TaI3Br (C2/m) by r2SCAN+rVV10 → energy of formation -0.63 eV per atom
Sr2FeO3Br (#129) by DFT-PBE → energy of formation -2.20 eV per atom
Sr2OsO5 (#12) by DFT-r2SCAN → energy of formation -2.28 eV per atom
SrCdO2 (#65) by DFT-HSE06 → energy of formation -1.88 eV per atom
ZrB2C2 (#55) by DFT-PBE → energy of formation -0.43 eV per atom
BaSiOTeSe (P212121) by HSE06+D3 → energy of formation -1.89 eV per atom
NiMn2GeO6 (#148) by r2SCAN+rVV10 → energy of formation -1.88 eV per atom
AcIn3 (P63/mmc) by DFT-r2SCAN → energy of formation -0.56 eV per atom
RbLi6NbO6 (R-3m) by DFT-r2SCAN → energy of formation -2.32 eV per atom
K3SrTlSn3 (#2) by DFT-r2SCAN → energy of formation -0.39 eV per atom
Sr2Mn2CuAs2O2 (#119) by DFT-r2SCAN → energy of formation -1.60 eV per atom
ZrNiBi (#216) by DFT-PBE → energy of formation -0.33 eV per atom
K2LiFe3P4 (#72) by r2SCAN+rVV10 → energy of formation -0.50 eV per atom
Rb2I3Br3 (Pmc21) by r2SCAN+rVV10 → energy of formation -1.05 eV per atom
SrBeSbH (P3m1) by DFT-r2SCAN → energy of formation -0.73 eV per atom
NaZnPO4 (#14) by DFT-r2SCAN → energy of formation -2.23 eV per atom